| compound | case | method | remark | ΔE$_{ads}$ relative to the clean surface (positive = weaker adsorption) [eV] |
|---|---|---|---|---|
| H$_{2}$O* on Ru(10$\bar{1}$5) bearing 2.4 pre-adsorbed N,N′-dimethylacetamidinate (Me-amd) ligands per nm² | 1.69 nm² cell, Me-amd: N,N'-dimethylacetamidinate | optB88-vdW//rev-vdW-DF2 | the same calculation in rev-vdW-DF2 missed its lab check on clean surfaces; the clean surface's cell may differ in width | 0.18 |